First-principles data

We ran HSE06 on rhombohedral ordered Mg₀.₅Cd₀.₅Te in R3m, no. 160 and found that its calculated bandgap energy is 2.2 eV. We ran HSE06 with spin-orbit coupling on orthorhombic AuAgSr₂P₂ in Pmma, no. 51 and found that its calculated bandgap energy is 0.3 eV.